Computed values

| Compound | System | Method | Remark | In 3d5/2 BE (vs. E_vac of the adsorbate-free surface, one-point calibration to experiment) [eV] |
|---|---|---|---|---|
| pristine am-InGaZnO4 surface | surface In atom (bonded to 3 O, and to C of the adsorbate; 0.5 Å below the adsorbate-free surface's top heavy atom) beside reacted MgCp2 (split into C5H5Mg (on O and Zn) and C5H5 (on In)), θ = 0.86 nm⁻² | PBEsol ΔSCF on r2SCAN+rVV10 geometries | its lab check passed, but had no case like this; one small patch, and a learned potential made the glass; its calibration, in a metal, may not carry over; other products may be lower | 450.13 |
| bare bixbyite In2O3(111) | surface In atom (bonded to 5 O, and to O of the adsorbate; 0.9 Å below the adsorbate-free surface's top heavy atom; one of 2 alike) beside reacted acetylacetone (enol) (split into C5H7O2 (on In) and H (on O)), coverage 0.56 per nm² | r2SCAN ΔSCF on r2SCAN+rVV10 geometries | its calibration, in a metal, may not carry over; other products may be lower | 449.51 |